First-principles data

rock-salt CrN, Ir_{Cr} center, on 1 of 16 sublattice sites by r²SCAN (remark: not the ground state) => energy of substitution 3.20 eV
RbBaRhF6 in F-43m, Cs_{Rb} center, on 1 of 4 sublattice sites by r²SCAN => unit-cell parameter a 8.302 Å, mean distance between the dopant and its 12 nearest neighbours 2.995 Å, relative variation of the volume per atom 1.773 %